DFT results

r2SCAN+rVV10 predicts that the reaction O-Mn(iPr-amd)* + H2S → O-Mn(SH)* + HiPr-amd (co-reactant's ligand exchange; following O-H* + Mn(iPr-amd)2 → O-Mn(iPr-amd)* + HiPr-amd; the grafted Mn is bonded to one O and one OH of the surface; iPr-amd = N,N'-diisopropylacetamidinato) on α-cristobalite SiO₂(101) with 4.9 Q3 silanols (single Si-OH) per nm² (in-plane supercell area 1.63 nm²) has a zero-point vibrational contribution to the activation energy out of the adsorbed precursor state of -0.04 eV, a change in the transition-state energy on including ZPE, versus separated reactants of 0.04 eV, a zero-point energy correction to the adsorption energy before reaction of 0.07 eV and a zero-point vibrational energy (ZPVE) correction to the reaction energy between separated reactants and separated products of 0.17 eV.